| Formula | Method | Remark | Thermochemical threshold at 0 K [eV] |
|---|---|---|---|
| gas-phase DEA channel SiH(NSi2H6) + e⁻ → SiH + NSi2H6⁻ | PBE0-D3(BJ)//ωB97X-D3(BJ) | not checked against measurements | 1.65 |
| gas-phase dissociative electron attachment e⁻ + GaMe2(SiMe3) → GaMe2 + SiMe3⁻ | ωB97M-V//ωB97X-D3(BJ) | not checked against measurements | 2.05 |
| gas-phase dissociative ionization e⁻ + SiH3(NEt2) → SiH2(NEt2)⁺ + H + 2 e⁻ | PBE0-D3(BJ)//ωB97X-D3(BJ) | not checked against measurements | 9.77 |
| gas-phase dissociative electron attachment e⁻ + GaH3(PMe3) → GaH2(PMe3) + H⁻ | r2SCAN-D4//ωB97X-D3(BJ) | not checked against measurements | 2.64 |